Crystal, System, Method, Remark, Result
amorphous Ga-Zn mixed oxide with a molar Ga-to-Zn ratio of 1:1, "O atom (bonded to 4 Zn; 3.58 Å from the defect) at an O vacancy (charge +2; the missing O was bonded to 1 Ga and 2 Zn; nearest metals Ga at 2.3 Å, Zn at 2.4 Å, Zn at 2.9 Å, Ga at 2.9 Å and Ga at 3.1 Å)", HSE06 on r²SCAN geometries, such values missed their lab check; a learned potential made the glass, nuclear quadrupole coupling constant C_Q of ¹⁷O 1.88 MHz
amorphous In-Ga mixed oxide with a molar In-to-Ga ratio of 2:1, "O atom (bonded to 3 In; 3.92 Å from the defect) at interstitial H (charge -1; as H on metal; nearest metals Ga at 1.7 Å, In at 1.9 Å, Ga at 3.0 Å, In at 3.2 Å and In at 3.4 Å)", r²SCAN, such values missed their lab check; a learned potential made the glass; the structure isn't a minimum in HSE06; usually not the lowest form at this charge, nuclear quadrupole coupling constant C_Q of ¹⁷O 2.74 MHz; quadrupolar asymmetry parameter η_Q 0.28
amorphous In-Ga oxide (In:Ga = 1:1), "O atom (bonded to 1 In and 2 Ga; 3.03 Å from the defect) at an O vacancy holding two H (charge 0; as two H on metals; the missing O was bonded to 3 Ga; nearest metals Ga at 1.6 Å, Ga at 2.1 Å, Ga at 2.4 Å, In at 3.3 Å and Ga at 3.4 Å)", r²SCAN, such values missed their lab check; a learned potential made the glass; includes a lasting rearrangement of the glass, nuclear quadrupole coupling constant C_Q of ¹⁷O 4.98 MHz; quadrupolar asymmetry parameter η_Q 0.50
amorphous In-Ga mixed oxide with a molar In-to-Ga ratio of 3:1, "O atom (bonded to 3 In and 1 Ga; 3.71 Å from the defect) (the lower in coupling of 2 such) at interstitial H (charge -1; as a hydroxyl; nearest metals Ga at 2.3 Å, In at 2.6 Å, In at 2.8 Å, Ga at 3.0 Å and In at 3.3 Å)", r²SCAN, "such values missed their lab check; a learned potential made the glass; the structure isn't a minimum in HSE06; it may ionize in a larger cell; metals trap two of the electrons, and in HSE06 such forms are almost never as stable as charge +1; includes a lasting rearrangement of the glass", nuclear quadrupole coupling constant C_Q of ¹⁷O -1.65 MHz; quadrupolar asymmetry parameter η_Q 0.61
a-InGaZnO (In:Ga:Zn = 3:1:1), "O atom (bonded to 2 In and 1 Ga; 2.75 Å from the defect) at interstitial H (charge +1; as a hydroxyl; nearest metals Ga at 2.4 Å, In at 2.6 Å, In at 2.7 Å, Zn at 2.8 Å and In at 3.0 Å)", LAK on r²SCAN geometries, such values missed their lab check; a learned potential made the glass, nuclear quadrupole coupling constant C_Q of ¹⁷O 5.34 MHz
amorphous In-Zn mixed oxide with a molar In-to-Zn ratio of 1:3, "O atom (bonded to 1 In and 3 Zn; to 1 In and 2 Zn without the defect; 3.98 Å from the defect) at interstitial H (charge -1; as a hydroxyl; nearest metals Zn at 2.3 Å, Zn at 2.4 Å, Zn at 2.5 Å, Zn at 2.5 Å and Zn at 2.5 Å)", HSE06 on r²SCAN geometries, "such values missed their lab check; a learned potential made the glass; it may ionize in a larger cell; metals trap two of the electrons, and in HSE06 such forms are almost never as stable as charge +1; the sign means little, as η is near 1", nuclear quadrupole coupling constant C_Q of ¹⁷O 2.21 MHz
a-InGaZnO (In:Ga:Zn = 4:1:1), "O atom (bonded to 4 In; 3.79 Å from the defect) at interstitial H (charge -1; as a hydroxyl; nearest metals In at 2.6 Å, In at 2.6 Å, In at 2.7 Å, Ga at 3.1 Å and In at 3.1 Å)", LAK on r²SCAN geometries, "such values missed their lab check; a learned potential made the glass; metals trap two of the electrons, and in HSE06 such forms are almost never as stable as charge +1; includes a lasting rearrangement of the glass", nuclear quadrupole coupling constant C_Q of ¹⁷O 1.12 MHz
a-InGaZnO (In:Ga:Zn = 1:4:1), "O atom (bonded to 1 In and 2 Ga; 3.55 Å from the defect) at interstitial H (charge -1; as H on metal; nearest metals Ga at 1.6 Å, Ga at 1.6 Å, Ga at 2.5 Å, Ga at 3.1 Å and Ga at 3.3 Å)", r²SCAN, such values missed their lab check; a learned potential made the glass; usually not the lowest form at this charge; includes a lasting rearrangement of the glass, nuclear quadrupole coupling constant C_Q of ¹⁷O 5.48 MHz; quadrupolar asymmetry parameter η_Q 0.55
amorphous Ga-Zn mixed oxide with a molar Ga-to-Zn ratio of 5:1, "O atom (of a hydroxyl; neighbours Ga at 1.88 Å (which has 5 O), Ga at 2.09 Å (5 O); H at 0.990 Å; 0.99 Å from the defect) at interstitial H (charge -1; as a hydroxyl; nearest metals Zn at 2.3 Å, Ga at 2.3 Å, Ga at 2.4 Å, Ga at 2.7 Å and Ga at 3.0 Å)", r²SCAN, "such values missed their lab check; a learned potential made the glass; metals trap two of the electrons; includes a lasting rearrangement of the glass; the sign means little, as η is near 1", nuclear quadrupole coupling constant C_Q of ¹⁷O -5.51 MHz; quadrupolar asymmetry parameter η_Q 0.96
amorphous InGaZnO4 of low density (5.24 g/cm³), "O atom (bonded to 1 In, 1 Ga and 1 Zn; 3.42 Å from the defect) at an O vacancy with one H 2.6 Å away (charge -1; as H on metal; the missing O was bonded to 2 In and 2 Zn; the metals nearest to the vacant site are In at 1.6 Å, In at 2.0 Å, Zn at 2.2 Å, Zn at 2.3 Å and Ga at 3.4 Å)", LAK on r²SCAN geometries, "such values missed their lab check; a learned potential made the glass; metals trap two of the electrons, and in HSE06 such forms are almost never as stable as charge +1", nuclear quadrupole coupling constant C_Q of ¹⁷O -3.36 MHz
amorphous Ga-Zn oxide (Ga:Zn = 1:2), "O atom (bonded to 1 Ga and 3 Zn; 2.74 Å from the defect) at interstitial H (charge -1; as H on metal; nearest metals Zn at 1.6 Å, Zn at 2.0 Å, Zn at 2.4 Å, Ga at 2.5 Å and Ga at 2.9 Å)", r²SCAN, such values missed their lab check; a learned potential made the glass; usually not the lowest form at this charge; includes a lasting rearrangement of the glass, nuclear quadrupole coupling constant C_Q of ¹⁷O -2.51 MHz; quadrupolar asymmetry parameter η_Q 0.44
amorphous In-Ga mixed oxide with a molar In-to-Ga ratio of 1:2, "O atom (bonded to 1 In and 2 Ga; 3.98 Å from the defect) at an O vacancy with one H 3.4 Å away (charge +1; as H on metal; the missing O was bonded to 1 In and 3 Ga; the metals nearest to the vacant site are Ga at 1.8 Å, Ga at 2.0 Å, Ga at 2.2 Å, In at 2.7 Å and Ga at 3.3 Å)", LAK on r²SCAN geometries, such values missed their lab check; a learned potential made the glass, nuclear quadrupole coupling constant C_Q of ¹⁷O 5.43 MHz
amorphous In-Zn mixed oxide with a molar In-to-Zn ratio of 2:1, "O atom (bonded to 2 In and 1 Zn; 2.89 Å from the defect) at an O vacancy holding one H (charge +1; as H on metal; the missing O was bonded to 4 In; nearest metals In at 1.9 Å, In at 2.4 Å, In at 2.4 Å, In at 2.8 Å and Zn at 3.5 Å)", HSE06 on r²SCAN geometries, such values missed their lab check; a learned potential made the glass, nuclear quadrupole coupling constant C_Q of ¹⁷O 5.59 MHz
am-Ga2O3, "O atom (bonded to 3 Ga at 1.82 to 1.93 Å) (the lower in coupling of 2 such), quenched structure 7, no defects", LAK on r²SCAN geometries, such values missed their lab check; a learned potential made the glass, nuclear quadrupole coupling constant C_Q of ¹⁷O 3.32 MHz
amorphous In-Ga-Zn oxide (In:Ga:Zn = 2:1:1), "O atom (bonded to 3 In and 1 Ga at 1.93 to 2.22 Å), defect-free, quenched sample 8", LAK on r²SCAN geometries, such values missed their lab check; a learned potential made the glass, nuclear quadrupole coupling constant C_Q of ¹⁷O -2.00 MHz
a-InGaZnO (In:Ga:Zn = 3:2:1), "O atom (bonded to 1 In, 1 Ga and 1 Zn; 2.96 Å from the defect) at an O vacancy (charge +2; the missing O was bonded to 3 In; nearest metals In at 2.0 Å, In at 2.3 Å, In at 2.4 Å, Ga at 3.1 Å and Ga at 3.4 Å)", LAK on r²SCAN geometries, such values missed their lab check; a learned potential made the glass, nuclear quadrupole coupling constant C_Q of ¹⁷O 4.82 MHz
a-InGaZnO (In:Ga:Zn = 1:2:1), "O atom (bonded to 1 In and 2 Ga at 1.83 to 2.17 Å), quenched structure 7, no defects", r²SCAN with semicore states, such values missed their lab check; a learned potential made the glass, nuclear quadrupole coupling constant C_Q of ¹⁷O 5.74 MHz
amorphous In-Zn mixed oxide with a molar In-to-Zn ratio of 1:2, "O atom (bonded to 1 In and 3 Zn; 2.72 Å from the defect) at an O vacancy holding one H (charge -1; as H on metal; the missing O was bonded to 3 In and 2 Zn; nearest metals In at 1.8 Å, Zn at 2.1 Å, In at 2.3 Å, In at 2.8 Å and Zn at 2.9 Å)", LAK on r²SCAN geometries, "such values missed their lab check; a learned potential made the glass; it may ionize in a larger cell; metals trap two of the electrons, and in HSE06 such forms are almost never as stable as charge +1; the sign means little, as η is near 1", nuclear quadrupole coupling constant C_Q of ¹⁷O -1.32 MHz
amorphous Ga-Zn mixed oxide with a molar Ga-to-Zn ratio of 1:5, "O atom (bonded to 1 Ga and 3 Zn; 3.36 Å from the defect) at interstitial H (charge -1; as H on metal; nearest metals Zn at 1.6 Å, Ga at 2.6 Å, Zn at 2.7 Å, Zn at 3.0 Å and Ga at 3.0 Å)", r²SCAN, such values missed their lab check; a learned potential made the glass; usually not the lowest form at this charge; includes a lasting rearrangement of the glass, nuclear quadrupole coupling constant C_Q of ¹⁷O 1.45 MHz; quadrupolar asymmetry parameter η_Q 0.77
a-InGaZnO (In:Ga:Zn = 5:1:6), "O atom (bonded to 2 In and 2 Zn; 2.09 Å from the defect) at an O vacancy with one H 3.7 Å away (charge -1; as H on metal; the missing O was bonded to 2 In and 2 Zn; the metals nearest to the vacant site are Zn at 1.8 Å, In at 2.0 Å, Zn at 2.3 Å, In at 2.7 Å and In at 3.4 Å)", r²SCAN, "such values missed their lab check; a learned potential made the glass; it may ionize in a larger cell; metals trap two of the electrons, and in HSE06 such forms are almost never as stable as charge +1", nuclear quadrupole coupling constant C_Q of ¹⁷O 2.69 MHz; quadrupolar asymmetry parameter η_Q 0.40
a-InGaZnO (In:Ga:Zn = 3:1:2), "O atom (bonded to 1 In, 1 Ga and 1 Zn; 3.32 Å from the defect) at an O vacancy (charge 0; the missing O was bonded to 1 In and 2 Zn; nearest metals Zn at 1.7 Å, Zn at 1.8 Å, In at 1.8 Å, In at 3.2 Å and Ga at 3.5 Å)", LAK on r²SCAN geometries, such values missed their lab check; a learned potential made the glass, nuclear quadrupole coupling constant C_Q of ¹⁷O 2.61 MHz
a-InGaZnO (In:Ga:Zn = 2:1:3), "O atom (bonded to 1 In, 1 Ga and 2 Zn; 2.70 Å from the defect) at an O vacancy holding one H (charge +1; as H on metal; the missing O was bonded to 3 In and 1 Zn; nearest metals In at 2.0 Å, Zn at 2.3 Å, In at 2.4 Å, In at 2.5 Å and Zn at 2.8 Å)", LAK on r²SCAN geometries, such values missed their lab check; a learned potential made the glass, nuclear quadrupole coupling constant C_Q of ¹⁷O 1.91 MHz
amorphous In-Ga-Zn oxide (In:Ga:Zn = 1:3:6), "O atom (bonded to 1 Ga and 2 Zn; 3.30 Å from the defect) at an O vacancy holding two H (charge 0; as two H on metals; the missing O was bonded to 4 Zn; nearest metals Zn at 1.8 Å, Zn at 2.1 Å, Zn at 2.4 Å, Zn at 2.8 Å and Ga at 3.4 Å)", LAK on r²SCAN geometries, such values missed their lab check; a learned potential made the glass, nuclear quadrupole coupling constant C_Q of ¹⁷O 4.73 MHz
amorphous In-Ga-Zn oxide (In:Ga:Zn = 5:1:3), "O atom (bonded to 4 In; 3.57 Å from the defect) at an O vacancy holding one H (charge -1; as H on metal; the missing O was bonded to 3 In and 1 Zn; nearest metals In at 2.0 Å, In at 2.0 Å, Zn at 2.3 Å, In at 2.5 Å and In at 3.7 Å)", r²SCAN, "such values missed their lab check; a learned potential made the glass; it may ionize in a larger cell; metals trap two of the electrons, and in HSE06 such forms are almost never as stable as charge +1", nuclear quadrupole coupling constant C_Q of ¹⁷O 3.23 MHz; quadrupolar asymmetry parameter η_Q 0.66